Simulation summary

formula & space group & system & method & result \\
\hline
rubidium perrhenate & I4$_{1}$/a & - & perturbation theory for the Raman spectrum (r²SCAN, on optB86b-vdW's modes) & scattering efficiency S of the strongest band at Raman shifts above 50 cm⁻¹ 147.9 10⁻⁹ per cm and steradian; combined scattering efficiency of all Raman peaks above 50 cm⁻¹ (longitudinal optical phonons omitted) 416.5 10⁻⁹ per cm and steradian; area fraction of the most intense Raman band among all bands above 50 cm⁻¹ (excluding longitudinal modes) 36 % \\
KIn(CN2)2 & C2/m & - & DFT-HSE06 & theoretical energy gap 3.69 eV \\
Lu2MgSe4 & Fd-3m & - & DFT-HSE06 & theoretical energy gap 2.27 eV \\
rhombohedral lanthanum nickel manganite & R-3 & start: HSE06 & DFT (HSE06) & HSE06 starting-point band gap for G0W0 2.76 eV \\